Computed values

amorphous InGaZnO4, O atom (neighbours Zn at 2.02 Å (which has 4 O), Zn at 2.04 Å (4 O), In at 2.06 Å (5 O), In at 2.16 Å (6 O)), undefected host, quenched structure no. 4, broadening width 1 eV, energies corrected to reproduce the experimental peak in ZnO
functional: r2SCAN with half a core hole
remark: not checked against measurements; a learned potential made the glass
peak cross-section of the O K-edge absorption (1st of 2 peaks): 1.03 Mb
peak cross-section of the O K-edge absorption (2nd of 2 peaks): 1.01 Mb